{"formula": "ZrW2S8", "sg": "P-3m1", "xc": "MS1", "direction-averaged hole mass m_h (harmonic mean) [m_0]": 0.747}
{"formula": "Hg3Zn2S5", "sg": "I-4m2", "case": "+0.5% strain applied along the [001] axis", "xc": "PBEsol", "remark": "doubtful: the gap is so narrow that the bands may be inverted", "direction-averaged hole mass m_h (harmonic mean) [m_0]": 0.085}
{"formula": "BaCuPS4", "sg": "I-4", "xc": "r2SCAN", "remark": "doubtful", "direction-averaged hole mass m_h (harmonic mean) [m_0]": 3.368}
{"formula": "Cd3MgSe4", "sg": "R3m", "xc": "rVV10", "direction-averaged hole mass m_h (harmonic mean) [m_0]": 0.189}
{"formula": "skippenite (Bi2Se2Te)", "sg": "R-3m", "xc": "BEEF-vdW", "direction-averaged hole mass m_h (harmonic mean) [m_0]": 0.901, "median optical transition energy E_med [eV]": 2.298}
{"formula": "CAsF5N2OSe2", "sg": "P21/c", "xc": "r2SCAN+D3(BJ)", "remark": "doubtful", "direction-averaged hole mass m_h (harmonic mean) [m_0]": 5.507}
{"formula": "CaAt2", "sg": "P-3m1", "case": "(0001) biaxial strain, ε = +2%", "xc": "LDA", "direction-averaged hole mass m_h (harmonic mean) [m_0]": 0.547}
{"formula": "Mg4PbSiO8", "sg": "P3m1", "xc": "WC", "direction-averaged hole mass m_h (harmonic mean) [m_0]": 3.522}
{"formula": "CaMo2O4", "sg": "I41/amd", "xc": "SCAN+rVV10", "direction-averaged hole mass m_h (harmonic mean) [m_0]": 0.806, "largest single-site spin moment (m_max) [μ_B]": 2.107}
{"formula": "Ge4SeTe3", "sg": "Pm", "case": "-0.8% strain applied along the [100] axis", "xc": "r2SCAN+rVV10", "direction-averaged hole mass m_h (harmonic mean) [m_0]": 0.122, "strain energy [meV atom⁻¹]": 0.294, "stress along the uniaxial loading direction (positive for tension) [GPa]": -0.333}
{"formula": "Ca6W2N6O", "sg": "R-3", "xc": "r2SCAN+rVV10", "direction-averaged hole mass m_h (harmonic mean) [m_0]": 0.972, "median optical transition energy E_med [eV]": 5.587}
{"formula": "Ca2WSeO8", "sg": "P2/c", "case": "+1.5% strain applied along the [100] axis", "xc": "r2SCAN", "direction-averaged hole mass m_h (harmonic mean) [m_0]": 2.349, "strain energy [meV atom⁻¹]": 0.797, "stress along the uniaxial loading direction (positive for tension) [GPa]": 1.540}
{"formula": "Cs2InSb", "sg": "P21/m", "case": "+1% uniaxial strain along [010]", "xc": "revTPSS", "direction-averaged hole mass m_h (harmonic mean) [m_0]": 1.270}
{"formula": "MgZn7Te8", "sg": "I-42m", "xc": "vdW-DF", "direction-averaged hole mass m_h (harmonic mean) [m_0]": 0.230}
{"formula": "CsGeO6Cl", "sg": "P312", "case": "+1.6% strain applied along the [11-20] axis", "xc": "r2SCAN", "remark": "doubtful", "direction-averaged hole mass m_h (harmonic mean) [m_0]": 5.607}
{"formula": "SrBrCl", "sg": "Cmmm", "xc": "rev-vdW-DF2", "remark": "doubtful", "direction-averaged hole mass m_h (harmonic mean) [m_0]": 2.682}
{"formula": "K2MoOCl5", "sg": "I4mm", "case": "-1% strain applied along the [100] axis", "xc": "r2SCAN", "direction-averaged hole mass m_h (harmonic mean) [m_0]": 2.111, "largest single-site spin moment (m_max) [μ_B]": 0.879, "strain energy [meV atom⁻¹]": 0.237, "stress along the uniaxial loading direction (positive for tension) [GPa]": -0.224}
{"formula": "Ba2CdN2", "sg": "I4/mmm", "case": "+0.5% strain applied along the [110] axis", "xc": "r2SCAN", "remark": "doubtful", "direction-averaged hole mass m_h (harmonic mean) [m_0]": 0.726}
{"formula": "KAlSe2", "sg": "I4/mcm", "xc": "r2SCAN", "remark": "doubtful", "direction-averaged hole mass m_h (harmonic mean) [m_0]": 1.203}
{"formula": "SrB2PtO6", "sg": "R-3", "case": "(0001) biaxial strain, ε = -2.4%", "xc": "PBEsol", "direction-averaged hole mass m_h (harmonic mean) [m_0]": 2.221, "strain energy [meV atom⁻¹]": 9.389, "average in-plane normal stress (+ tensile, − compressive) [GPa]": -5.285}
{"formula": "Mg2Cd6S7Se", "sg": "P3m1", "xc": "GLLB-SC", "direction-averaged hole mass m_h (harmonic mean) [m_0]": 0.552}
{"formula": "C2ClNO", "sg": "P-1", "xc": "r2SCAN+D3(BJ)", "remark": "doubtful", "direction-averaged hole mass m_h (harmonic mean) [m_0]": 4.292}
{"formula": "Sr4As2ClBr", "sg": "P-1", "case": "at a pressure of 3 GPa", "xc": "r2SCAN", "direction-averaged hole mass m_h (harmonic mean) [m_0]": 0.340}
{"formula": "C2As2F12N2Te4", "sg": "P21/c", "case": "at 1 GPa", "xc": "MS0", "remark": "doubtful", "direction-averaged hole mass m_h (harmonic mean) [m_0]": 4.083}